First-principles data

Q: What does r²SCAN+rVV10 give for titanium-doped, cation-deficient ZnO, hexagonal BN-like polymorph with planarity enforced, 4.17% dopant and 4.17% compensating vacancies on cation sites (0 GPa, Zn44Ti2O48 quasirandom supercell, single configuration)?
A: The mean net Bader charge of Zn is 1.31 e, the mean net Bader charge of Ti is 2.26 e and the mean net Bader charge of O is -1.30 e.

Task: estimate the r²SCAN+rVV10 result for zinc blende Zn0.67Mg0.33O with Se on 8.33% of the anion sites (stress-free, one quasi-random Zn32Mg16O44Se4 cell).
Answer: mean net Bader charge of Zn 1.21 e, mean net Bader charge of Mg 1.73 e, mean net Bader charge of O -1.43 e and mean net Bader charge of Se -0.89 e